Computed values

Within rSCAN, ordered Ti<sub>1.5</sub>Zr<sub>0.5</sub>CAs in P3m1 (remark: doubtful: it includes the strain energy of another functional's geometry) is found to have a formation energy of -1.05 eV per atom.
NbWTiO<sub>9</sub> in P3m1 (at the lattice parameters of NbWIrO<sub>9</sub>) was studied in r²SCAN (remark: doubtful), where its density of states within about 0.4 eV of the Fermi energy equals 0.402 states/eV per atom and its maximum spin magnetic moment on a single atom equals 0.555 Bohr magnetons.